amorphous Si3N4 with 4.3 NH2 and 4.3 NH per nm², reaction N-H* + MoO2Cl2 → N-MoO2Cl* + HCl at a full inhibitor layer of CF3C2H4SH (bound by CF3C2H4SH + NH2* → C3H4SF3* + NH3; 3.4 per nm²), 1.16 nm² cell
functional: HSE06-D3(BJ)//r²SCAN+rVV10
remark: not checked against measurements; its edge-sharing tetrahedra may be unusually reactive; one patch of a glass that a learned potential made; the separated products may be too high; the slab has a lower form
ΔE$_{r}$ for non-interacting reactants going to non-interacting products: 0.75 eV

gaseous GaH3⁺, doublet, in loosely held pieces, cation of: gallium trihydride
functional: ωB97X-D3(BJ)
harmonic wave number ν̃ of vibration 1 of 6 in order of increasing energy: 291 1/cm
harmonic wave number ν̃ of vibration 2 of 6 in order of increasing energy: 507 1/cm
harmonic wave number ν̃ of vibration 3 of 6 in order of increasing energy: 670 1/cm
harmonic wave number ν̃ of vibration 4 of 6 in order of increasing energy: 698 1/cm
harmonic wave number ν̃ of vibration 5 of 6 in order of increasing energy: 2134 1/cm
harmonic wave number ν̃ of vibration 6 of 6 in order of increasing energy: 2200 1/cm

single Mo adatom at a close-packed step on Mo(110) with 50% Sb in the edge row, at every other site
functional: PBEsol
remark: the adatom is metastable, as it's lower once it enters or rearranges the surface; the added element's arrangement is assumed
E$_{step}$ − E$_{terrace}$ (adatom at the lower step edge): -0.383 eV

amorphous SiO$_{2}$ surface with an OH density of 4.1 nm⁻², reaction O-H* + HfCl4 → O-HfCl3* + HCl at a full inhibitor layer of butyl(dimethylamino)dimethylsilane (bound by SiMe2(nBu)(NMe2) + H* → SiC6H15* + C2H7N; 2.1 per nm²), less one molecule per cell,, surface cell area 1.45 nm²
functional: r²SCAN+rVV10
remark: one patch of a glass that a learned potential made; the slab has a lower form
atoms-in-molecules (AIM) charge of the reacting O atom at the transition state: -1.47 e
atoms-in-molecules (AIM) charge of the reacting H atom at the transition state: 0.48 e
atoms-in-molecules (AIM) charge of the reacting Hf atom at the transition state: 2.48 e
atoms-in-molecules (AIM) charge of the reacting Cl atom at the transition state: -0.52 e

zinc-blende Si$_{0.5}$Ge$_{0.5}$, Mn$_\text{i}$ defect, ordered phase of the alloy, minimum-energy defect configuration at each q
functional: r2SCAN
remark: not checked against measurements
elastic dipole P at charge +2, Fermi level at the valence band maximum, with P$_{ij}$ = P δ$_{ij}$ (positive for expansion of the host): 6.5 eV

pristine NiSi(010) in the Pnma setting with b as the smallest lattice parameter, N atom (bonded to O and Co, and to Si and Ni of the surface) of intact adsorbed Co(CO)3(NO), coverage 0.89 × 10¹⁴ cm⁻²
functional: r²SCAN ΔSCF on r²SCAN+rVV10 geometries
remark: not checked against measurements; the thin slab distorts; the surface is metastable, as it has a lower form; partly dissociated, with a bond stretched by over 18%; a bond of the surface opens
ΔBE(N 1s) vs. N bonded to O and Co in Co(CO)$_{3}$(NO)(g), bare-surface work function added: -5.21 eV
initial-state part of the N 1s shift (relative to N bonded to O and Co in gaseous Co(CO)3(NO), after adding the adsorbate-free surface's work function): -2.19 eV
final-state (screening) part of the N 1s shift (relative to N bonded to O and Co in gaseous Co(CO)3(NO), after adding the adsorbate-free surface's work function): -3.02 eV

wurtzite ZnO (P63mc), Al on Zn's site next to a vacancy of Zn, charge +1, spin 1, about Cs symmetry, nucleus: O with 4 Zn at 1.95 to 1.98 Å, 3.03 Å from the atom with the most spin, mean of 2 alike
functional: HSE06
isotropic hyperfine interaction with the oxygen-17 nucleus: -1.80 MHz
anisotropic ¹⁷O hyperfine coupling constant b (A∥ = a + 2b): -2.73 MHz
e²qQ/h for ¹⁷O: -0.57 MHz
η: 0.25
Voronoi atomic spin population ρ: 0.029 electrons
PAW-sphere s spin population of the atom: 0.001 electrons

nitrogen atom replacing tellurium in a free-standing 2H-WTe$_{2}$ monolayer
functional: dielectric-dependent range-separated hybrid r²SCAN
remark: a charge is only barely stable; such values missed their lab check
(+1/0) charge transition level above the VBM: 0.08 eV
(+1/0) charge transition level below the CBM: 1.82 eV
position of the +1/0 defect transition level relative to E$_{vac}$: -5.12 eV

Sn at the Σ7 (21-30)[0001] symmetric tilt grain boundary in hcp Ru, substituting for Ru, 1.64 solute atoms per nm²
functional: r2SCAN
nearest-neighbor Sn-Ru distance (shortest): 2.71 Å
Bader charge of the Sn solute: 0.60 e
expansion normal to the boundary relative to the clean boundary: 0.08 Å

silicon carbide (SiC) (P6$_{3}$mc, no. 186), 4H polytype, (10-10) biaxial tension, equal in-plane strains, zero stress normal to the plane
functional: r2SCAN
small-strain biaxial modulus: 579 GPa

dinickel silicide (Ni$_{2}$Si) (Pnma, no. 62), unsupported Ø 0.57 nm nanowire with [010] axial orientation, made, 9 atoms/cell, cell formula Ni$_{6}$Si$_{3}$, 300 K, I ∥ wire axis
functional: r2SCAN
remark: not checked against measurements; another spin state competes
Sharvin conductance: 2.58 G₀
area-normalized ballistic conductance: 0.771 ×10¹⁵ S/m²
per-area ballistic conductance ratio (G/A)/(G/A)_bulk: 1.18
σ/σ$_{bulk}$ in the constant relaxation time approximation with τ = τ$_{bulk}$: 0.803

a free-standing (100) film of 6 cation layers cut from polar orthorhombic (Pca21) Hf0.5Zr0.5O2, polar axis c, Hf and Zr in alternate planes, 1×2 cell, bare, doped with 2 Gd for Hf and 1 O vacancy per 51 Å² cell, dopants in the outermost cation layer at the face with the lower vacuum level before doping
functional: LDA on r²SCAN+rVV10 geometries
remark: not checked against measurements; the doped film is only metastable
dopant formation energy with bixbyite Gd$_{2}$O$_{3}$ as source and monoclinic HfO$_{2}$ as sink: -0.155 eV per Gd
doping-induced change in the vacuum-level step (face with the higher undoped vacuum level minus face with the lower): 1.25 eV

a free-standing (100) film of 6 cation layers cut from brookite (Pbca) TiO2, indexed on a 9.2 × 5.4 × 5.1 Å cell, with 3 HF taken up on each face per 28 Å² cell
functional: HSE06 on r²SCAN+rVV10 geometries
remark: not checked against measurements
E$_{surf}$ (mean of both faces, relative to the crystal and free HF at 0 K): -1.03 J/m²
integral adsorption energy per HF, starting from the uncovered film (negative for exothermic uptake): -1.169 eV

gaseous SnMe(NMe2)3⁺, doublet, cation of: tris(dimethylamido)(methyl)tin
functional: ωB97X-D3(BJ)
center–ligand internuclear distance R(Sn–C): 2.103 Å
shortest Sn–N bond length (central atom to ligand): 1.962 Å
max. central atom-ligand distance d(Sn-N): 2.212 Å
min ∠C-Sn-N: 102 degrees
widest C–Sn–N angle: 125 degrees
minimum N-Sn-N angle: 94 degrees

polar orthorhombic (Pca21) Hf0.5Zr0.5O2 with Si on 9.38% of the cation sites, stress-free, one quasi-random Zr15Hf14Si3O64 cell, uniform polarization reversal through the tetragonal structure
functional: r²SCAN+rVV10
remark: not checked against measurements; the tetragonal structure is distorted; the reversed state isn't stable
barrier to the t-phase: 3.5 meV per formula unit

gaseous PPhCl2, name: dichloro(phenyl)phosphine
functional: ωB97M-V without VV10//ωB97X-D3(BJ)
remark: not checked against measurements
static isotropic electronic polarizability α$_{iso}$: 18.5 Å³

amorphous In-Ga-Zn oxide (In:Ga:Zn = 1:1:2), Zn atom (bonded to 4 O; 2.52 Å from the defect) at interstitial H (charge -1; as H on metal; nearest metals Ga at 1.6 Å, Ga at 2.4 Å, In at 2.4 Å, Zn at 2.5 Å and Zn at 3.2 Å)
functional: HSE06 on r²SCAN geometries
remark: such values missed their lab check; a learned potential made the glass; usually not the lowest form at this charge
⁶⁷Zn NQCC (C_Q): -18.3 MHz

BaZrO3 (I4/mcm)
functional: LDA
static dielectric constant ε$_{0}$ (at 0 K): 47.0

NbCl$_{5}$ adsorbate on non-crystalline Al$_{2}$O$_{3}$ with an areal density of 7.2 OH groups per nm², coverage 0.90 × 10¹⁴ cm⁻², molecular state
functional: r²SCAN+rVV10
remark: not checked against measurements; one small patch, and a learned potential made the glass; the surface is metastable, as it has a lower form
E$_{ad}$ (negative values indicate attraction to the surface): -1.99 eV

aqueous conversion of [Si(C3H2O4)(OH)4]²⁻ (trigonal bipyramidal, singlet, ligand bound by 1 carboxyl O) to [SiO(C3H2O4)(OH)2]²⁻ (tetrahedral, singlet, ligand bound by 1 carboxyl O), balanced by liquid water; ligand, in any protonation state: malonate
functional: ωB97M-V/SMD//B3LYP-D4 with no outer waters
remark: not checked against measurements
standard free energy change ΔG° at 25 °C: 27.2 kJ/mol

asymmetric 43.2° grain boundary (5 -8 4)/(-10 -2 1) (Σ35) in CsCl-type NiAl
functional: LAK + Landauer transport
remark: the same calculation in r2SCAN missed its lab check on pure metals' clean boundaries; may depend on the cell's size; a form of nearly equal energy has another resistance
RA product: 0.736 fΩ m²
1 − T̄ for electrons incident from the (5 -8 4) grain (T̄ = mean transmission probability): 44.7 %
1 − T̄ for electrons incident from the (-10 -2 1) grain (T̄ = mean transmission probability): 40.9 %
Landauer G/A: 0.5820 ×10¹⁵ S/m²

C$_{2}$H$_{4}$ adsorbed on Rh(111) with an C precoverage of 4.0 nm⁻², supercell area of 1.01 nm²
functional: rev-vdW-DF2
remark: this method missed its lab check on clean surfaces
adsorption energy, with more negative values meaning stronger binding: -1.11 eV
change in adsorption energy relative to the clean surface (positive = weaker binding): 0.15 eV

the reaction CH3NH2* → CH2NH2* + H* on Ir(111)
functional: r²SCAN+rVV10//rev-vdW-DF2
remark: not checked against measurements
energy of reaction with all species adsorbed separately: -0.26 eV

wurtzite AlN with Zn on 8.33% of the cation sites and Si on 8.33% of the cation sites, (0001) film at +1% biaxial strain, one quasi-random Al40Zn4Si4N48 cell, single domain
functional: r2SCAN
remark: the same calculation in r2SCAN+rVV10 missed its lab check
piezoelectric charge constant d$_{33}$,f of a clamped film, perpendicular to the film plane: 4.35 pm/V

the reaction Ti(N(CH3)2)2(C2H5)Cl* + H* → Ti(N(CH3)2)2Cl* + C2H6* on Al-terminated Al3Ti(110)
functional: RPBE//rev-vdW-DF2
activation energy relative to the separately adsorbed reactants: 0.34 eV

gaseous MoCl(NCMe), name: (acetonitrile)chloromolybdenum
functional: r²SCAN-D4//ωB97X-D3(BJ)
remark: the doublet is spin-contaminated, so the true gap may differ much; a ground state's spin is unsure
relative electronic energy of the doublet (sextet = 0): 0.51 eV

gas-phase DEA pathway of TeBr(NH$_{2}$) with TeBr⁻ as the ionic fragment and NH$_{2}$ as the neutral fragment
functional: PBE0-D3(BJ)//ωB97X-D3(BJ)
remark: not checked against measurements
0 K thermochemical threshold energy: -0.01 eV

F⁻-induced Si–O bond scission in the SiO$_{2}$ model cluster Si(OH)$_{3}$-OSi(OH)F$_{2}$ in water, 3 extra explicit H2O, [etchant] = 1 M, associative pathway
functional: LC-ωPBE-D3(BJ)/SMD//B3LYP-D4
remark: this method missed its lab check
largest free energy barrier at 25 °C measured from the reactants or any preceding minimum: 43.8 kJ/mol
common logarithm of the transition-state theory (TST) rate per bond per second in 1 molar etchant at 25 °C: 5.1

Ta-doped W(100) (one substitutional dopant, site 1.5 Å below the surface)
functional: rev-vdW-DF2
remark: this method missed its lab check on pure metals
E$_{sub}$ (Ta replacing W, solid Ta and W as references): -0.26 eV
energy of the impurity at this site relative to the same kind of site 4.6 Å deep (negative means more stable here): 0.00 eV

gaseous Ru(EtCp)Et, name: ethyl(ethylcyclopentadienyl)ruthenium
functional: ωB97M-V without VV10//ωB97X-D3(BJ)
permanent dipole moment (PDM): 0.67 D

gas-phase ligand exchange Cu(Me-amd) + Al(CH3)3 → Cu(CH3) + Al(Me-amd)(CH3)2, Me-amd: N,N'-dimethylacetamidinate
functional: transition-state theory with Eckart tunneling on PW6B95-D3(BJ)//ωB97X-D3(BJ)
remark: not checked against measurements; in ωB97M-V at 300 °C it's limited by collisions, so only an upper bound; overstated, as the saddle lies below the reactants
log10 of the high-pressure-limit rate constant (cm³ molecule⁻¹ s⁻¹) at 100 °C: -9.5
log10 of the high-pressure-limit rate constant (cm³ molecule⁻¹ s⁻¹) at 200 °C: -9.4
log10 of the high-pressure-limit rate constant (cm³ molecule⁻¹ s⁻¹) at 300 °C: -9.4
log10 of the high-pressure-limit rate constant (cm³ molecule⁻¹ s⁻¹) at 400 °C: -9.4

zinc-blende GaP (F-43m), O on P's site next to Zn on Ga's site, net spin 1 μB at charge -1 and 0 μB at charge -2
functional: r2SCAN
remark: one charge is never the lowest (negative U); the pair isn't bound at some charges; such energies were too low in their lab check
vertical photoionization energy for electron emission from charge state -2: 1.34 eV
E$_{em}$^vert (h⁺ capture, initial q = -2): 0.51 eV